{"compound": "CuLiSc2Te4", "space_group": "I-42m, #121", "method": "DFT (LDA)", "remark": "doubtful", "static dielectric constant ε0": 10.3}
{"compound": "Ca4Cl5P", "space_group": "C2/m, #12", "method": "DFT (PBEsol)", "static dielectric constant ε0": 7.7}
{"compound": "Br4K2NaRb", "space_group": "P2/m, #10", "system": "+1.5% biaxial strain in the (001) plane", "method": "DFT (r2SCAN)", "static dielectric constant ε0": 7.2}
{"compound": "CaTiTeO6", "space_group": "P312", "method": "DFT (r2SCAN)", "static dielectric constant ε0": 13.7}
{"compound": "CdKNaS2Se2Si", "space_group": "P1, #1", "method": "DFT (PBEsol)", "static dielectric constant ε0": 12.4}
{"compound": "AlIn3Mg2O8", "space_group": "R-3m, #166", "method": "DFT (PBEsol)", "static dielectric constant ε0": 9.8}
{"compound": "HgNa2Se4Si", "space_group": "I-42m, #121", "method": "DFT (r2SCAN)", "static dielectric constant ε0": 10.9}
{"compound": "AgBiBr6Li2", "space_group": "R3, #146", "system": "+3% biaxial strain in the (0001) plane, other dimensions held", "method": "DFT (PBEsol)", "static dielectric constant ε0": 17.7}